{"compound": "Sr2CeN2Cl2", "space_group": "I4/mmm", "method": "DFT-r2SCAN", "electron density-of-states effective mass [m0]": 30, "conduction band effective density of states N_c at 300 K [cm^-3]": 4.2e+21, "energy difference between the first and second conduction bands [eV]": 0.00, "valence-band hole effective mass [m0]": 1.2, "hole DOS effective mass [m0]": 12, "N_v at 300 K [cm^-3]": 1e+21}
{"compound": "RbSr3Br7", "space_group": "C2/m", "method": "r2SCAN+rVV10", "electron density-of-states effective mass [m0]": 0.37, "conduction band effective density of states N_c at 300 K [cm^-3]": 5.6e+18, "energy difference between the first and second conduction bands [eV]": 0.94, "valence-band hole effective mass [m0]": 2.9, "hole DOS effective mass [m0]": 4.8, "N_v at 300 K [cm^-3]": 2.6e+20}
{"compound": "chloraluminite (AlCl3·6H2O)", "method": "r2SCAN+rVV10", "electron density-of-states effective mass [m0]": 0.45, "conduction band effective density of states N_c at 300 K [cm^-3]": 7.5e+18, "energy difference between the first and second conduction bands [eV]": 2.18, "valence-band hole effective mass [m0]": 3.9, "hole DOS effective mass [m0]": 3.6, "N_v at 300 K [cm^-3]": 1.7e+20}
{"compound": "RbAgNiCl6", "space_group": "P312", "method": "r2SCAN+U+rVV10", "electron density-of-states effective mass [m0]": 14, "conduction band effective density of states N_c at 300 K [cm^-3]": 1.2e+21, "separation between the lowest conduction band and the next one of the same spin [eV]": 0.05, "valence-band hole effective mass [m0]": 6.4, "hole DOS effective mass [m0]": 13, "N_v at 300 K [cm^-3]": 1.1e+21}
{"compound": "C13H14O3S2", "space_group": "P2_1", "method": "r2SCAN+rVV10", "electron density-of-states effective mass [m0]": 6.8, "conduction band effective density of states N_c at 300 K [cm^-3]": 4.5e+20, "energy difference between the first and second conduction bands [eV]": 0.00, "valence-band hole effective mass [m0]": 12, "hole DOS effective mass [m0]": 7.3, "N_v at 300 K [cm^-3]": 5e+20}
{"compound": "Cu2MnCl6", "space_group": "P2_1/c", "method": "r2SCAN+U", "electron density-of-states effective mass [m0]": 2.9, "conduction band effective density of states N_c at 300 K [cm^-3]": 1.3e+20, "separation between the lowest conduction band and the next one of the same spin [eV]": 0.06, "valence-band hole effective mass [m0]": 5.8, "hole DOS effective mass [m0]": 7.3, "N_v at 300 K [cm^-3]": 4.9e+20}
{"compound": "Rb3CoF6 (rubidium hexafluorocobaltate(III))", "space_group": "C2/m", "method": "r2SCAN+U", "electron density-of-states effective mass [m0]": 26, "conduction band effective density of states N_c at 300 K [cm^-3]": 3.3e+21, "separation between the lowest conduction band and the next one of the same spin [eV]": 0.19, "hole DOS effective mass [m0]": 23, "N_v at 300 K [cm^-3]": 2.8e+21, "VB1–VB2 splitting in the spin channel of the VBM [eV]": 0.06}
{"compound": "KBa4Np3O12", "space_group": "Im-3m", "method": "DFT-r2SCAN", "electron density-of-states effective mass [m0]": 14, "conduction band effective density of states N_c at 300 K [cm^-3]": 1.3e+21, "separation between the lowest conduction band and the next one of the same spin [eV]": 0.00, "valence-band hole effective mass [m0]": 43, "hole DOS effective mass [m0]": 22, "N_v at 300 K [cm^-3]": 2.6e+21}